Calculated properties

Formula	Space group	Case	Functional	Remark	Result
hydroxylated β-Ga2O3(010), with 5.8 terminal OH and 5.8 bridging OH per nm², after adsorbing 5.8 HF per nm²	-	1.37 nm² cell	r2SCAN+rVV10	the starting surface has a lower form	mean net atomic charge (Bader) before modification, surface Ga that gains 2 added F neighbors 2.00 e; average Bader charge on surface Ga atoms with 2 added F, after surface modification 2.10 e; starting mean length of the surviving Ga–O back bonds at surface Ga to which 2 added F will be bonded 1.939 angstrom; mean bond distance from surface Ga carrying 2 added F to its back-bonded O neighbors, intact bonds, after modification 1.969 angstrom
fluorinated bixbyite Y₂O₃(111) with a bridging fluorine density of 3.1 × 10¹⁴ cm⁻²	-	F atom (in C5HF6O2; bonded to C; 1.6 Å above the adsorbate-free surface's top heavy atom; one of 2 alike) of reacted hexafluoroacetylacetone (enol) (split into C5HF6O2 (on Y) and H (on O)), θ = 0.52 nm⁻²	HSE06 ΔSCF on r2SCAN+rVV10 geometries	not checked against measurements; other products may be lower	core-level F 1s binding-energy shift (relative to F bonded to C in gaseous Hhfac, F-C 1.35 Å) -0.84 eV
clean SrO-terminated tetragonal SrTiO₃(001) surface after substitution of 5.0 O nm⁻² by 2 Br each	-	periodic surface cell, 1.21 nm² in area	r2SCAN+rVV10	a rebuilt layer, which a real surface needn't reach	back-bond scission count per cell 16
wurtzite aluminum nitride	P6₃mc, hexagonal	B-Mg pair (BAl–MgAl), charge +1, spin 1, about Cs symmetry, nucleus: Al with 4 N at 1.86 to 1.90 Å, 1.9 Å from the atom with the most spin, mean of 2 alike	r2SCAN on HSE06 geometries	-	²⁷Al quadrupolar coupling constant 3.67 MHz; Voronoi spin population of the atom 0.001 electrons
GaSb (F-43m) at a substitutional Se doping level of 2.7×10²⁰ cm⁻³ (Sb-site dopant fraction x = 1.56%)	-	non-SOC calculation, ordered array of charge-neutral dopants, undoped r2SCAN+rVV10 cell parameters	LAK on r2SCAN geometries	not checked against measurements	number of conduction electrons per impurity atom 1
anatase TiO2 (I41/amd) with Cl on 3.12% of the O sites (1.8×10²¹ cm⁻³)	-	periodic array of neutral dopants, at the undoped r2SCAN lattice, site symmetry m, no spin-orbit coupling	LAK on r2SCAN geometries	not checked against measurements	VBM shift upon doping, with host-core alignment -0.104 eV; band-unfolding weight of the VBM state 80 %; Cl character at the top of the valence band 1.5 %; doping-induced conduction band edge shift (aligned at the host cores) 0.093 eV; remaining spectral weight at the bottom of the conduction band 88 %; Cl character at the bottom of the conduction band 0.1 %
a-SiOC (9 at.% C, H-free, Si₄₂C₁₀O₆₄ supercell)	-	reaction Si-C + H2S → Si-SH + H-C of one molecule with one Si-C bond, one typical bond, r(Si–C) = 1.88 Å, CN(attacked Si) = 2 O + 2 C, CN(leaving C) = 4 Si, θ at C = 87°, 109°, 139° relative to the bond	rev-vdW-DF2 on r2SCAN+rVV10 geometries	barely checked against measurements; the glass is a bond-switching model; probably about 0.2 eV too low, to judge by coupled cluster on molecules	E(TS) − E(free molecule) − E(empty glass) 1.78 eV; barrier to reaction from the molecule's energetically most favourable state beside the bond 2.23 eV
rupture of the Ge–O linkage of GeF₃–OSi(OH)₃ (a molecular model of germanium silicate) on reaction with H₃PO₄ in water	-	associative pathway, 3 additional explicit waters, etchant concentration 1 mol/L	ωB97M-V/C-PCM//B3LYP-D4	this method missed its lab check	free energy of activation ΔG_act (25 °C, max. rise from reactants or any prior minimum) 65.7 kJ/mol; log10 of the pseudo-first-order Eyring rate constant per bond in s⁻¹ at 25 °C and 1 mol/L etchant 1.3
beta-silicon nitride	-	As substituting for Si (AsSi), q = -3, As displaced from the lattice site on relaxation, similar to a vacancy–interstitial complex	r2SCAN	-	smallest eigenvalue of the on-site force-constant matrix of As 7.9 eV/Å²; on-site IFC of As (intermediate axis) 15.1 eV/Å²; on-site spring constant k_max of arsenic in the direction of greatest stiffness 24.3 eV/Å²
clean Rh(111) surface	-	S atom (in CH3S; bonded to C, and to 3 Rh of the surface) of reacted MeSH (split into CH3S (on Rh) and H (on Rh)), θ = 1.01 nm⁻²	r2SCAN on r2SCAN+rVV10 geometries	other products may be lower	ground-state Bader charge of S -0.14 e; final-state partial charge on S from Bader analysis, including the charge of the core hole -0.27 e; change in adsorbate Bader electron population from the ground state to the core-hole state (overestimates electron transfer) 0.97
clean InP(110) slab	-	etch step *InCl2 + Cl2(g) → *InCl2-Cl + Cl (on 1 P), where Cl is shared with In (Cl2 splitting its Cl-Cl bond; once the site has reacted with 2 Cl2), periodic surface cell, 1.47 nm² in area	rev-vdW-DF2//r2SCAN+rVV10	not checked against measurements; the reference surface relaxed to a lower form	E(product) − E(separated reactants) -2.56 eV
Al₃Ir	P6₃/mmc, hexagonal	freestanding 0.98-nm-diameter nanowire oriented along the [0001] direction, 38-atom Al₂₈Ir₁₀ repeat unit, axial transport at 300 K	PBEsol on rescaled r2SCAN geometries	not checked against measurements; partly reconstructed from the ideal cut; run without spin, though it may be magnetic	ballistic conductance Gb with EF shifted by -0.2 eV 4.23 G₀; ballistic conductance Gb with EF shifted by -0.1 eV 4.50 G₀; ballistic conductance Gb with EF shifted by +0.1 eV 4.56 G₀; ballistic conductance Gb with EF shifted by +0.2 eV 4.86 G₀
TiSi2	Cmcm	Hf migration by the vacancy mechanism, on Ti's site, paired with a vacancy of Ti, axes a < c < b	RPBE on r2SCAN geometries	not checked against measurements	binding energy of the solute–vacancy pair (positive values mean binding) 0.05 eV
amorphous Ga-Zn oxide (Ga:Zn = 1:5)	-	O atom (bonded to 1 Ga and 2 Zn at 1.84 to 1.96 Å), defect-free, quenched sample 5	r2SCAN	such values missed their lab check; a learned potential made the glass	¹⁷O quadrupole coupling C_Q (eQV_zz/h) 4.07 MHz; quadrupolar asymmetry parameter ηQ 0.30
a-InGaZnO (In:Ga:Zn = 3:1:1)	-	O atom (bonded to 2 In and 1 Ga; 2.52 Å from the defect) at an O vacancy with one H 3.9 Å away (charge -1; as H on metal; the missing O was bonded to 2 In and 1 Zn; the metals nearest to the vacant site are Ga at 1.1 Å, Zn at 1.8 Å, Zn at 2.0 Å, In at 3.3 Å and Zn at 3.4 Å)	r2SCAN	such values missed their lab check; a learned potential made the glass; it may ionize in a larger cell; metals trap two of the electrons, and in HSE06 such forms are almost never as stable as charge +1	¹⁷O quadrupole coupling C_Q (eQV_zz/h) 5.24 MHz; quadrupolar asymmetry parameter ηQ 0.62
adsorbate-free anatase TiO₂(101)	-	ordered monolayer of the carboxylic acid C12H25NO2 (R-COOH → RCOO* + H*, R = 11-aminoundecyl, H* on a surface anion), 2.58 molecules/nm², 1 per cell	rev-vdW-DF2	not checked against measurements	SAM formation energy per molecule vs the unfunctionalized surface and gas-phase precursor (negative if exothermic) -2.14 eV; areal reaction energy ΔE/A (uncoated surface and gas as reference, ΔE < 0 favorable) -5.5 eV/nm²
gallium antimonide-I	-	vacancy-H pair (V_Sb–Hᵢ), charge +2, atom: Sb with 4 Ga at 2.61 to 2.69 Å, 4.4 Å from the defect	PBEsol ΔSCF on r2SCAN geometries	such values missed their lab check, which had only other elements; one k-point can split like atoms by about 0.3 eV	Sb 3d core-electron binding energy shift (ΔCEBE) relative to the pristine lattice 0.44 eV
uncovered (0001) surface of the hexagonal phase of La₂O₃	-	ordered monolayer of the thiol C12H26S (R-SH → RS* + H*, R = dodecyl, H* on a surface anion), 3.74 molecules/nm², 2 per cell	optB88-vdW on rev-vdW-DF2 geometries	not checked against measurements; includes a rearrangement of the surface	SAM formation energy per molecule vs the unfunctionalized surface and gas-phase precursor (negative if exothermic) -2.67 eV
O diffusion along the coherent interface of Ir(111) with Ru(0001)	-	matched at 1:1 surface cells, rotated by 0°, Ru strained by 0.5% and 0.5%	RPBE	the same calculation in r2SCAN missed its lab check; an idealized interface	Q along [1̄01] (formation + migration) 1.63 eV; Q along [12̄1] (formation + migration) 1.63 eV; activation energy difference relative to bulk diffusion, along the easiest direction -1.00 eV; activation energy in the easiest direction minus the bulk value, plus the segregation energy -1.72 eV
SiC (silicon carbide)	P6₃mc, hexagonal	substitutional Cl on the C site at the Si core of the basal 30° Shockley partial dislocation, 4H polytype, Burgers vector 1/3⟨1-100⟩, line along ⟨11-20⟩, glide plane (0001), core structure: glide set, with its core atoms paired along the line, one defect per 12.3 Å of line	r2SCAN	not checked against measurements	ε(0/-1) − E_VBM in the bulk 2.45 eV
ordered Sc₀.₁₂₅Al₀.₈₇₅N	Cm, monoclinic	interstitial Pd atom (Pdᵢ), chemically ordered alloy	r2SCAN with HSE06 band edges	a lower state may be missing; not converged with the cell's size; less sure for a partly filled d or f shell; a charge may not be stable; the host's gap may be too narrow	transition level ε(-/0) measured from the VBM 5.22 eV; transition level ε(-/0) measured down from the CBM 0.12 eV; transition level ε(2-/-) measured from the VBM 5.28 eV; transition level ε(2-/-) measured down from the CBM 0.07 eV
C (carbon)	Fd3̄m, cubic	Al-N pair (AlC–NC), charge -1, Cs symmetry, atom: the defect's N, with 2 C and 1 Al as neighbours	PBEsol at r2SCAN's lattice	-	Einstein wavenumber ν̃_E in the stiffest direction with the remaining atoms held fixed 1022 cm-1
amorphous In-Ga-Zn oxide (In:Ga:Zn = 2:3:1)	-	Ga atom (bonded to 4 O; 2.87 Å from the defect) at interstitial H (charge -1; as a hydroxyl; nearest metals Zn at 2.4 Å, Zn at 2.5 Å, In at 2.6 Å, Ga at 2.9 Å and Ga at 3.3 Å)	HSE06 on r2SCAN geometries	such values missed their lab check; a learned potential made the glass; metals trap two of the electrons, and in HSE06 such forms are almost never as stable as charge +1; includes a lasting rearrangement of the glass	C_Q(⁷¹Ga) 20.1 MHz
m-hafnium oxide	-	F-Lu pair (FO–LuHf), charge -1, spin 1/2, on the O site with 3 Hf at a mean 2.08 Å, about C1 symmetry, nucleus: Hf with 7 O at 2.04 to 2.26 Å, 5.65 Å from the atom with the most spin	DD-PBE0 on HSE06 geometries	-	Voronoi spin population of the atom 0.011 electrons